First-principles data

Formula	Symmetry	Case	Functional	Computed energy gap [eV]
Ti3CN2	P4/nmm	(100) surface, 6.0 Å film	hybrid DFT (HSE06)	0.0
La3RhSe2	I4/mmm	(110) surface, 12.1 Å film	hybrid DFT (HSE06)	0.0
rhombohedral Ag3SbSe3Te	R3m	-	N12-SX	1.6
Rb2H2Te	C2/c	(010) surface, 11.8 Å film	SCAN+rVV10	2.7
orthorhombic yttrium orthoaluminate	Pnma	-	DD-RSH-CAM	9.1
tetragonal Au4Ag3Al	P4/mmm	(110) face, 8.4 Å thin film	optB88-vdW	0.0
orthorhombic MgMnTeSe	Pmm2	-	evGW0@r²SCAN	2.3
inverse Heusler Fe2CoAl	-	-	HISS	0.0
tetragonal LiCdPSe4	I-4	(100) face, 9.3 Å thin film	DFT (PBEsol)	1.8
monoclinic MgHg2STe2	Cm	-	hybrid DFT (HSE06)	0.6
orthorhombic La3RhAu	Cmcm	(110) face, 11.7 Å thin film	r²SCAN+SOC	0.0
Co4PtNi	P6/mmm	(11-20) surface, 4.0 Å film	hybrid DFT (HSE06)	0.0